DFT results

When the band of the Si-N stretch of NH2 bonded to Si (mixed with the motion of the slab's own bonds; 2 modes per cell) at the reacting site before the step N-H* + HfCl4 → N-HfCl3* + HCl on Si(100)-(2×1) with 0.5 ML NH₂ and 0.5 ML H (one of each on every dimer, NH₂ all on one side of the row) (1.2 nm² surface cell) is calculated with DFT (PBEsol) (remark: not checked against measurements; rough, from few k-points), the infrared band strength per cell, summed over the two in-plane axes is 69 km/mol.
We ran rev-vdW-DF2 on the band of the Si-N stretch of NH bonded to Hf and Si (2 modes per cell) at the reacting site after the step N-H* + Hf(NEtMe)4 → N-Hf(NEtMe)3* + HNEtMe on β-Si₃N₄(0001) with NH₂ and NH coverages of 6.0 and 6.0 nm⁻² (1.5 nm² surface cell) (remark: not checked against measurements; the product may have lower forms) and found that its out-of-plane IR intensity per cell is 120 km/mol.
We ran r2SCAN+rVV10 on the band of the antisymmetric C-H stretch of CH3 bonded to N (the 3rd highest in wavenumber of 3 such; 2 modes per cell) at the reacting site after the step O-H* + Mo(NtBu)2(NMe2)2 → O-Mo(NtBu)2(NMe2)* + HNMe2 on hydroxylated (101) face of α-cristobalite SiO₂ with 4.9 OH nm⁻² present as single silanols (1.6 nm² surface cell) (remark: not checked against measurements; the product may have lower forms) and found that its out-of-plane IR intensity per cell is 17 km/mol.
When the band of the antisymmetric Hf-O stretch of O bonded to three Hf (mixed with the bend of OH bonded to two Hf; skeletal bend at Hf bonded to seven O; one mode per cell) at the reacting site after the step O-HfCl3* + H2O → O-HfCl2(OH)* + HCl (earlier: HfCl4 binds at O-H and loses Cl as HCl) on HfO₂(1̄11) (monoclinic, hydroxylated, terminal OH 2.3/nm², bridging OH 2.3/nm²) (1.3 nm² surface cell) is calculated with rev-vdW-DF2 (remark: not checked against measurements; the product may have lower forms), the out-of-plane IR intensity per cell is 77 km/mol.
When the band of the symmetric C-H stretch of CH3 bonded to Si (3 modes per cell) at the reacting site after the step Si-H* + SiMe3(NMe2) → Si-SiMe3* + HNMe2 on 4H-SiC(0001) with one Si–H bond at every outermost Si atom (1.0 nm² surface cell) is calculated with DFT (PBEsol) (remark: not checked against measurements; the product may have lower forms), the out-of-plane IR intensity per cell is 10 km/mol.
We ran r2SCAN+rVV10 on the band of the O-H stretch of hydrogen-bonded OH bonded to two Al (one mode per cell) at the reacting site after the step O-H* + MoOCl4 → O-MoOCl3* + HCl on hydroxylated α-Al2O3(0001), with 15.3 bridging OH per nm² (1.4 nm² cell) (remark: not checked against measurements; the product may have lower forms) and found that its out-of-plane IR intensity per cell is 1.1 km/mol.
When the band of the Ge-O stretch of OH bonded to Ge (one mode per cell) at the reacting site before the step O-H* + MoO2Cl2 → O-MoO2Cl* + HCl on Ge(100)-(2×1) with 0.5 ML OH and 0.5 ML H (one of each on every dimer, OH all on one side of the row) (1.3 nm² surface cell) is calculated with r2SCAN+rVV10 (remark: not checked against measurements; this method's intensities are noisy on Si and Ge, and weak ones by twofold or more), the out-of-plane IR intensity per cell is 32 km/mol.
When the band of the rock of NH2 bonded to Al (mixed with the Al-N stretch of NH2 bonded to Al; motion of the slab's own bonds; 4 modes per cell) at the reacting site before the step N-H* + Hf(NEtMe)4 → N-Hf(NEtMe)3* + HNEtMe on NH₂/H-terminated AlN(101̄0) (one NH₂ on each surface Al, one H on each surface N) (0.9 nm² surface cell) is calculated with r2SCAN+rVV10 (remark: not checked against measurements; less sure, as it couples to atoms that were held), the out-of-plane IR intensity per cell is 71 km/mol.